Simulation summary

SG4 run on In2SeS (P4/mmm), 3 + 3 superlattice finished: volume = 23.0 Å³ per atom
MS2 run on KNaIn2As2 (Cm), 1 + 1 superlattice finished: computed band gap = 0.44 eV
r2SCAN meta-GGA run on tetragonal Fe4Ti2SiGe (P4/nmm), 2 + 2 superlattice finished: volume = 11.5 Å³ per atom
HSE06 hybrid DFT run on LaSF (P4/nmm) finished: energy of formation = -3.34 eV per atom
r2SCAN meta-GGA run on rhombohedral PtAuAg2 (R-3m), 2 + 2 superlattice finished: density of states within about 0.4 eV of the Fermi level = 0.321 states/eV per atom
r2SCAN meta-GGA run on tetragonal HfTiGe2O8 (I-4), 1 + 1 superlattice (remark: doubtful) finished: hole mass (harmonic mean over directions) = 1.561 m_e
DFT-LDA run on monoclinic Cs2LaScCd2S6 (C2/m), 1 + 1 superlattice finished: volume = 26.4 Å³ per atom
optPBE-vdW run on trigonal ScInTe2 (P-3m1), 1 + 1 superlattice finished: density of states within about 0.4 eV of the Fermi level = 0.168 states/eV per atom